With LAK, we obtain for YScAlN3 (P3m1) (+2.4% uniaxial strain along [1-100], other dimensions held) an E_strained − E_unstrained of 7.240 meV atom⁻¹ and a σ_uniaxial (tensile > 0) of 8.058 GPa.